First-principles data

When the neutral Sc vacancy (11-fold site) in WSc6Sb2 [#157] (27 atoms/cell) is calculated with r2SCAN meta-GGA, the mean outward displacement of first-shell atoms from the defect site is -0.022 Å and the largest displacement magnitude among host-lattice atoms is 0.373 Å.
We ran DFT (PBEsol) on AlCuY [#189] and found that its theoretical energy gap is 0.00 eV.
When an I dopant on a S site (site 1 of 2) in Sc8P3S4O [#166] (1 out of 8) is calculated with AM05 (remark: doubtful: it includes the strain energy of another functional's geometry), the substitutional energy is 1.98 eV.
We ran HSE06 hybrid DFT on SrCaCr2O8 [I-4m2] and found that its unit-cell edge length a is 7.423 Å, its c is 6.386 Å, its mass density is 3.395 g/cm3, its average nearest-neighbor distance is 1.771 Å and its shortest interatomic distance is 1.624 Å.